Computed values

A neutral fluorine vacancy defect (Vac_F) (next to 2 Bi, 8 F, 1 Hg and 1 Na) in trigonal NaHgBiF6 (P3) (27-atom cell) was studied in DFT (PBEsol), where its average outward displacement of the defect's nearest neighbors equals -0.063 Å and its largest displacement magnitude among host-lattice atoms equals 0.541 Å.
Within SevenNet-0 (machine-learned potential), a neutral titanium vacancy defect (Vac_Ti) in zinc-blende TiC (F-43m) (54-atom cell, Ti-rich) is found to have an E_f of 6.94 eV.
NbRh2Pt (P4/mmm) was studied in HSE12, where its density of states within about 0.4 eV of the Fermi energy equals 0.437 states/eV per atom.
A sheet of InGa3Se4 (P2/m) (1 layer) was studied in r2SCAN-L (remark: doubtful), where its ionization potential (IP) equals 5.95 eV.
Within hybrid DFT (HSE06), a slab cut parallel to the (100) plane of Ba3Pd7In2 (about 14 Å thick (on the ordered crystal's own axes)) (remark: doubtful: a label or description may not fit the structure that was computed) is found to have a density of states within about 0.2 eV of the Fermi energy of 0.397 states/eV per atom.
A slab cut parallel to the (010) plane of PdNiSn (about 9 Å thick (on the ordered crystal's own axes), with Cu for the outermost Pd) was studied in DFT (r2SCAN), where its E_vac − EF equals 4.47 eV.
Within DFT (PBEsol), rhodium on the cobalt site (Rh_Co) in orthorhombic TaRuCoPt (Pmmm) (1 in 8) is found to have an energy of substitution of -0.49 eV.
A neutral lithium antisite on the scandium site (Li_Sc) in rhombohedral LiScTi2O6 (R3) (40-atom cell) was studied in GW (G0W0@r2SCAN), where its calculated largest energy gap near the Fermi level equals 3.594 eV and its calculated E_gap (HOMO-LUMO) equals 0.804 eV.